First-principles data

amorphous InGaZnO4 of low density (5.53 g/cm³), Ga atom (neighbours O at 1.82, 1.84 and 1.88 Å; nearest metal In at 3.09 Å; 1.93 Å from the defect) with the most spin in its sphere at an O vacancy (charge +1; the missing O was bonded to 2 In and 2 Ga; nearest metals Ga at 1.9 Å, In at 2.1 Å, Ga at 2.5 Å, In at 2.6 Å and Ga at 3.4 Å); r2SCAN (remark: not checked against measurements; a learned potential made the glass; this method's Ga and In couplings were 30 to 70% too small in two measured radicals; the isotropic part lacks core polarization; this form is never the stable one in HSE06); ⁶⁹Ga isotropic hyperfine coupling constant: 1475 MHz; ⁶⁹Ga hyperfine tensor eigenvalue closest to zero: 1413 MHz; intermediate-magnitude ⁶⁹Ga A-tensor principal component: 1414 MHz; ⁶⁹Ga hyperfine principal value (largest in magnitude): 1598 MHz
Ga2O3 with an amorphous structure, Ga atom (neighbours O at 1.85, 1.85, 1.87 and 1.88 Å; nearest metal Ga at 3.09 Å; 4.12 Å from the defect) at an O vacancy (charge +1; the missing O was bonded to 3 Ga; nearest metals Ga at 1.8 Å, Ga at 2.1 Å, Ga at 3.0 Å, Ga at 3.2 Å and Ga at 3.3 Å); r2SCAN (remark: not checked against measurements; a learned potential made the glass; this method's Ga and In couplings were 30 to 70% too small in two measured radicals; the isotropic part lacks core polarization; this form is never the stable one in HSE06); ⁶⁹Ga isotropic hyperfine coupling constant: 39.7 MHz; ⁶⁹Ga hyperfine tensor eigenvalue closest to zero: 38.0 MHz; intermediate-magnitude ⁶⁹Ga A-tensor principal component: 38.5 MHz; ⁶⁹Ga hyperfine principal value (largest in magnitude): 42.7 MHz